First-principles data

With r2SCAN ΔSCF on r2SCAN+rVV10 geometries, we obtain for a C atom (in C5H2F6O2; bonded to 3 F and C; one of 2 alike) of reacted hexafluoroacetylacetone (enol) (turned into C6H5F6O2 (with CH3 from the slab, on Si)) on SiO$_2$ (amorphous, Si-CH$_3$ coverage 4.1 nm⁻²) (areal coverage of 0.69 per square nanometer) (remark: not checked against measurements; one small patch, and a learned potential made the glass; other products may be lower) a C 1s core-level shift (CLS) referenced to C in gas-phase hfacH bound to 3 F and C with bond lengths to heavy atoms of 1.34, 1.34, 1.34 and 1.52 Å of -1.71 eV, an initial-state part of the C 1s shift (relative to C bonded to 3 F and C in gaseous Hhfac, 1.34, 1.34, 1.34 and 1.52 Å from its heavy neighbours) of -0.92 eV and a final-state (screening) part of the C 1s shift (relative to C bonded to 3 F and C in gaseous Hhfac, 1.34, 1.34, 1.34 and 1.52 Å from its heavy neighbours) of -0.79 eV. Calculations on the third activated complex of the reaction in which H$_3$PO$_4$ splits the gallium–antimony bond of Ga(OH)$_2$(H$_2$O)-SbH$_2$ (a cluster mimicking GaSb) in aqueous solution (3 further explicit waters, etchant at 1 mol/L, a path on which the metal first binds the new group; at this point: Ga-Sb breaks) with ωB97M-V/SMD//B3LYP-D4 yield a Wiberg bond index of the Ga–Sb bond to the leaving group of 0.34, an IAO partial charge of the central Ga of 1.26 e and a charge of the departing Sb atom in the intrinsic atomic orbital basis of 0.47 e. Calculations on an O atom (bonded to 4 In; 2.99 Å from the defect) at an O vacancy (charge +2; the missing O was bonded to 3 In; nearest metals In at 2.3 Å, In at 2.5 Å, In at 3.0 Å, In at 3.2 Å and In at 3.3 Å) in amorphous In-Ga-Zn oxide (In:Ga:Zn = 5:1:6) with LAK on r2SCAN geometries (remark: such values missed their lab check; a learned potential made the glass; includes a lasting rearrangement of the glass) yield a ¹⁷O quadrupole coupling constant (C_Q) of 1.94 MHz. With rev-vdW-DF2, we obtain for the reaction Mo(acac)3* + O* → Mo(acac)2* + CH3C(O)2CHC(CH3)O* on Mo(110) (acac: acetylacetonate) (remark: this method missed its lab check; a much lower path may exist; only an estimate, as no saddle converged) an E$_{act}$ vs. separately adsorbed reactants of 1.99 eV. With r2SCAN+rVV10, we obtain for the reaction Si-H + HCl → Si-Cl + H2 of one molecule with one Si-H bond in hydrogenated amorphous silicon carbide (a-SiC:H, 42 at.% H, Si$_{40}$C$_{44}$H$_{60}$ cell) (at one 1.48 Å bond picked as typical, with the attacked Si bonded to H at 1.48, C at 1.85, C at 1.87 and C at 1.89 Å, and the leaving H to 1 Si, at the transition state) (remark: the glass is a bond-switching model) a Bader charge on the attacked Si atom of 2.70 e, a Bader charge on the leaving H atom of -0.28 e, a Bader charge on the Cl atom of the molecule of -0.64 e and a QTAIM charge of the transferred H atom of 0.14 e. With HSE06+rVV10 on r2SCAN+rVV10 geometries, we obtain for one Sb atom on free-standing monolayer 1H-MoSe2 with one Mo vacancy (remark: not checked against measurements; the top is a crossing of two electronic states; assumes that the spin changes freely; leaving the opening costs more) an out-of-plane migration barrier through the layer, starting at the deepest site of 2.81 eV. With ωB97M-V//ωB97X-D3(BJ), we obtain for gaseous Mo(PhEt)(CO)2 (name: dicarbonyl(ethylbenzene)molybdenum) a GS spin multiplicity of 1. Calculations on CH$_3$ on CH$_3$-precovered Rh(111) (precoverage 7.9 nm⁻²) (simulation cell of 1.01 nm² in the surface plane) with optB88-vdW//rev-vdW-DF2 (remark: the same calculation in rev-vdW-DF2 missed its lab check on clean surfaces; the layer rearranges into a higher form than its reference, and a lower one may exist; the search may have missed a lower arrangement of the layer) yield an adsorbate binding energy (negative = attractive) of -1.30 eV and a change in adsorption energy relative to the clean surface (positive = weaker binding) of 0.69 eV. With DLPNO-CCSD(T)/CBS//B3LYP-D4 plus ωB97M-V/SMD solvation with no outer waters, we obtain for the conversion of [MoO$_2$(OH)$_2$(H$_2$O)] to [MoO$_2$F(OH)(H$_2$O)$_2$] by uptake of one HF molecule in water (remark: not checked against measurements, and ωB97M-V/SMD's mean absolute error on binding constants is 8.1 log units) a common logarithm of the reaction equilibrium constant at 25 °C of 5.7. Calculations on Ir(CO)$_3$* + AlH$_3$Cl* → IrH(CO)$_3$* + AlH$_2$Cl* on Ir(111) with optB88-vdW//rev-vdW-DF2 (remark: this method puts whole depositions too far uphill; a bond is so stretched that an adsorbate may be little more than its pieces) yield a reaction energy for separately adsorbed reactants and products of 0.18 eV. With LAK on r2SCAN+rVV10 geometries, we obtain for 2H-MoTe$_2$ (P63/mmc) with 12.5% of the Mo atoms replaced by Nb (1.6×10²¹ cm⁻³) (bulk layered material, ordered neutral dopants, lattice constants fixed at pristine r2SCAN+rVV10 values, SOC neglected) (remark: the same calculation in HSE06 missed its lab check; the band is ill-defined at some k-points; the sampled k-points may miss some valleys) a hole optical effective mass of 1.52 m_e and an unscreened plasma frequency of 1.21 eV. Calculations on an O atom (bonded to 3 In and 1 Zn; 2.81 Å from the defect) at interstitial H (charge +1; as a hydroxyl; nearest metals Zn at 2.3 Å, In at 2.6 Å, In at 2.6 Å, Zn at 2.6 Å and In at 3.0 Å) in a-In–Ga–Zn–O with cation ratio In:Ga:Zn = 4:2:3 with LAK on r2SCAN geometries (remark: such values missed their lab check; a learned potential made the glass; the structure isn't a minimum in HSE06; includes a lasting rearrangement of the glass) yield a ¹⁷O quadrupole coupling constant (C_Q) of 2.09 MHz. With HSE06 on r2SCAN geometries, we obtain for the nearest metal to an H on metal at interstitial H (charge -1) in amorphous In2O3 (remark: such values missed their lab check, which had only other elements; a learned potential made the glass; some sites include a lasting rearrangement of the glass; most sites probably have a lower form) a ¹¹⁵In C_Q magnitude (mean of 16 In sites) of 219 MHz, a magnitude of the ¹¹⁵In NQCC C_Q, lowest of 16 In-occupied sites of 80 MHz, a max. absolute ¹¹⁵In QCC (C_Q, 16 In sites) of 358 MHz, a ¹¹⁵In C_Q magnitude std. dev. (1σ, 16 In sites) of 78 MHz, a size of the quadrupole coupling C_Q of ¹¹⁵In (mean over the 4 sites where it's bonded to 4 O and 1 H) of 191 MHz and a size of the quadrupole coupling C_Q of ¹¹⁵In (mean over the 11 sites where it's bonded to 5 O and 1 H) of 229 MHz. Calculations on an In atom (bonded to 5 O; 3.30 Å from the defect) at interstitial H (charge +1; as a hydroxyl; nearest metals Ga at 2.5 Å, Zn at 2.7 Å, Zn at 2.7 Å, In at 2.8 Å and Zn at 2.8 Å) in non-crystalline InGaZnO$_4$ formed by cooling at 3 kelvin per picosecond with HSE06 on r2SCAN geometries (remark: such values missed their lab check, which had only other elements; a learned potential made the glass) yield a ¹¹⁵In quadrupolar coupling constant C_Q of 147 MHz. Calculations on the nitrogen–lanthanum neutral-atom pair in isolation (lowest-energy electronic solution found, interaction potential in units of the bare nucleus–nucleus Coulomb energy) with scalar-relativistic r2SCAN (remark: not checked against measurements) yield a V(r)/[Z₁Z₂e²/(4πε₀r)] at a separation of 0.2 Å of 0.251, a V(r)/[Z₁Z₂e²/(4πε₀r)] at a separation of 0.25 Å of 0.193, a V(r)/[Z₁Z₂e²/(4πε₀r)] at a separation of 0.3 Å of 0.153, a V(r)/[Z₁Z₂e²/(4πε₀r)] at a separation of 0.35 Å of 0.124, a V(r)/[Z₁Z₂e²/(4πε₀r)] at a separation of 0.4 Å of 0.101 and a V(r)/[Z₁Z₂e²/(4πε₀r)] at a separation of 0.45 Å of 0.0827. Calculations on the reaction SiMe3Cl → C3H8ClSi* + H* (by C-H scission, with the H going to the surface's N; SiMe3Cl = chlorotrimethylsilane) on bare (100) face of TiN (lateral cell area: 1.16 nm²) with rev-vdW-DF2//r2SCAN+rVV10 (remark: not checked against measurements; its electronic state is in doubt) yield an adsorbed-product state energy with respect to the isolated reactants of 0.26 eV. Calculations on Fe2P-type Pt$_2$Ge [P-62m] (r2SCAN-relaxed structure) with PBEsol + Boltzmann transport with a constant mean free path (remark: not checked against measurements) yield a transverse Lorentz-force magnetoresistance Δρ/ρ (mean over three axes, B × MFP = 100 T nm) of 1.6 %, a transverse Lorentz-force magnetoresistance Δρ/ρ (mean over three axes, B × MFP = 1000 T nm) of 52 %, a relative resistivity change from orbital motion in a longitudinal magnetic field, averaged over three axes at Bℓ = 100 T nm of 0.46 % and a relative resistivity change from orbital motion in a longitudinal magnetic field, averaged over three axes at Bℓ = 1000 T nm of 11 %. Calculations on cleavage through a sheet of Be on Co sites in the (0001) plane of Co [P63/mmc] (4.78 Be per nm² or 1 per 4 primitive cells of the plane, neutral cell, cut between atomic planes 1.98 Å apart) with DFT-PBEsol yield a tensile stress across the cleavage plane when rigidly opened by 0.25 Å of 27.5 GPa, a tensile stress across the cleavage plane when rigidly opened by 0.45 Å of 34.8 GPa, a tensile stress across the cleavage plane when rigidly opened by 0.55 Å of 35.5 GPa, a tensile stress across the cleavage plane when rigidly opened by 0.65 Å of 35.0 GPa, a tensile stress across the cleavage plane when rigidly opened by 0.9 Å of 30.0 GPa and a tensile stress across the cleavage plane when rigidly opened by 1.4 Å of 18.0 GPa. With harmonic transition-state theory on optB88-vdW//rev-vdW-DF2, we obtain for the reaction Ru(chd)(CO)3* + O* → Ru(cyclo[CH2CHCHCHCHCH])(CO)3* + OH* on Ru(0001) (chd: 1,3-cyclohexadiene) (remark: the same calculation in rev-vdW-DF2 missed its lab check on barriers) a log₁₀(k$_1$/s⁻¹), forward step, per site with θ = 1 for each adsorbed reactant, T = 200 °C of -4.3, a log₁₀(k$_1$/s⁻¹), forward step, per site with θ = 1 for each adsorbed reactant, T = 300 °C of -1.3, a log₁₀(k$_1$/s⁻¹), forward step, per site with θ = 1 for each adsorbed reactant, T = 400 °C of 0.8 and a log10 of the site-normalized backward rate constant in s⁻¹ at unit coverages, 300 °C of 0.0. Calculations on [Fe(C$_3$H$_4$N$_2$)(H$_2$O)$_5$]²⁺ dissolved in water (octahedral, quintet, ligand bound by 1 ring N, protonated at ring N; ligand, in any protonation state: imidazole) with B3LYP-D4/C-PCM with no outer waters yield a highest vibrational wavenumber in the harmonic approximation of 3834 cm-1. Calculations on the reaction SiIOCH(CH2N(CH3)2)(CH3)* → dmap* + SiI* on Ni-terminated δ-Ni2Si(100) (axes b < a < c) (dmap: 1-dimethylamino-2-propoxide) with rev-vdW-DF2 (remark: this method missed its lab check; further bonds break past the saddle) yield a forward activation barrier from the adsorbed reactant of 0.99 eV. With r2SCAN + transition-state theory with a kT/h prefactor, we obtain for a near-interface O vacancy in interface model 2 of SiO$_2$ on Si(001) (1.4 Å into the Si from interface 1, total charge 0, reaction: Si-Si + H2 → Si-H + H-Si) (remark: one path at one site in one model; may include a change elsewhere in the stack; not checked against measurements) a common logarithm of the zero-point-corrected back-reaction rate in s⁻¹ at 125 °C of -8.5 and a common logarithm of the zero-point-corrected back-reaction rate in s⁻¹ at 400 °C of 0.5. Calculations on the wet-etch reaction in which aqueous H$_3$O⁺ hydrolyzes the Si-O bond of Si(OH)$_3$-OPO(OH)$_2$ (a molecular model of phosphosilicate glass) (3 additional explicit water molecules, 1 M etchant, associative mechanism) with PBE0-D3(BJ)/SMD//B3LYP-D4 (remark: this method missed its lab check; in ωB97M-V/SMD it lies below a neighboring minimum, so is no barrier from that side; probably too high, as the hydronium must stay beside the bond) yield a G(TS1) − G(separated reactants) for Si–O formation at 25 °C of 37.0 kJ mol⁻¹, a ΔG of TS2 vs. separated reactants (H transfer, 25 °C) of 43.5 kJ mol⁻¹ and a Gibbs free energy of TS3 (Si-O bond cleavage) relative to the separated reactants at 25 °C of 51.2 kJ mol⁻¹. With HSE06 + transition-state theory with r2SCAN prefactors, we obtain for an O vacancy in amorphous Ga-Zn oxide (Ga:Zn = 5:1) (mean over samples) (remark: a learned potential made the glass; not checked against measurements) a trap-limited defect diffusivity at 100 °C as log10(D in cm²/s), E$_F$ at the CBM, trapping in charge state 0 of -32.3, a trap-limited defect diffusivity at 200 °C as log10(D in cm²/s), E$_F$ at the CBM, trapping in charge state 0 of -25.5, a trap-limited defect diffusivity at 300 °C as log10(D in cm²/s), E$_F$ at the CBM, trapping in charge state 0 of -21.1 and a trap-limited defect diffusivity at 400 °C as log10(D in cm²/s), E$_F$ at the CBM, trapping in charge state 0 of -18.0.